Calculated properties

With a mean-field microkinetic model on optB88-vdW//rev-vdW-DF2 (worse than guessing on published processes), we obtain for thermal ALD of Ir on Ir(211) from Ir(C2H4)2(acac), then SiH4 (doses: 10 Pa for 2 s then 100 Pa for 10 s, with 5 s purges, acac: acetylacetonate) (remark: this model missed its lab check; every site acts as a step edge in the model; the model has no sink for the precursor's carbon, so any that stays limits growth; no growth of Ir, with solid SiC favoured; that may be false, as this functional puts deposition too far uphill) a net Ir growth per cycle (100 °C) of 0.00 atoms/nm², a net Ir growth per cycle (200 °C) of 0.00 atoms/nm², a net Ir growth per cycle (300 °C) of 0.010 atoms/nm² and a net Ir growth per cycle (400 °C) of 0.064 atoms/nm².